Formula, Method, Remark, Result
"PdSi on Si(110), with segregated Y", r²SCAN with HSE06 band edges, this method failed its lab check, n-type SBH 0.51 eV; p-type SBH 0.61 eV
Ag(111)/Y2SiO5(−111) stack, r²SCAN+rVV10 with HSE06 band edges, -, n-type SBH 3.26 eV